Simulation summary

GGA-PBEsol gives a (100) film of LaZnSbO (about 8 Å thick (on the ordered crystal's own axes), with As for the outermost Sb) an electron affinity of 2.18 eV.
HSE gives a sheet of WSSe (remark: doubtful) an electron affinity of 3.96 eV.
LDA predicts that the (0001) face of α-quartz GeO₂ (slab thickness = 5.8 Å) has an electron affinity of 6.33 eV.
LDA predicts that the (11-20) face of InScO₃ in R3c, #161 (slab thickness = 10.8 Å) has an electron affinity of 4.90 eV.
r²SCAN predicts that the (100) face of Bi₂Ca₂Sr₂O in Imm2, #44 (slab thickness = 4.8 Å) has an electron affinity of 1.83 eV.
r2SCAN+rVV10 gives a sheet of BiSbSe2I2 in Pmc21 (2 layers) an electron affinity of 4.65 eV.
HSE06@PBE gives the (10-10) face of LuF₃ in P-3m1, #164 (slab thickness = 6.7 Å) an electron affinity of 1.74 eV.
GGA-PBEsol predicts that the (11-20) face of AlGaNP in P3m1, #156 (slab thickness = 8.6 Å) has an electron affinity of 3.92 eV.
r²SCAN predicts that the (110) surface of Ge2N2O in Cmc21 (19.7 Å film) has an electron affinity of 4.33 eV.
GGA-PBE predicts that the (100) face of InAuAsCl in Pmn2₁, #31 (slab thickness = 4.1 Å) has an electron affinity of 4.59 eV.
HSE03 predicts that a sheet of InBi₂SbTe₆ (remark: doubtful) has an electron affinity of 4.44 eV.
LDA gives a sheet of SnGeSe₄ in C2/m, #12 (2-layer slab) an electron affinity of 5.65 eV.
GGA-PBE predicts that the (100) surface of Ga6P3Sb2As in C2 (6.1 Å film) has an electron affinity of 4.57 eV.
GGA-PBEsol gives a sheet of Bi3Sb3Se3Te5S (remark: doubtful) an electron affinity of 4.41 eV.
GGA-PBEsol gives the (11-20) face of Al₂InScN₄ in P3m1, #156 (slab thickness = 8.3 Å) an electron affinity of 3.39 eV.
r2SCAN+D3(BJ) predicts that the (11-20) surface of In3Ga2P3As2 in R3m (4.1 Å film) has an electron affinity of 3.59 eV.